DFT results

Calculations on a single Mg adatom on the uncovered anatase TiO2(101) surface with r²SCAN+rVV10 yield a nearest-neighbor O distance at the saddle point of the minimum-barrier hop of 1.94 Å, a zTS − z_top(clean) for the lowest-barrier hop of 1.18 Å, a Bader charge at the saddle point of the lowest-barrier hop of 1.07 e and a magnitude of the Hirshfeld atomic spin population N↑ − N↓ of the adatom at the easiest hop's saddle point of 0.71 Bohr magnetons.